DFT results

Ir3PtCu2 in No. 99
functional: SevenNet-l3i5 (machine-learned potential)
volume: 14 Å³ per atom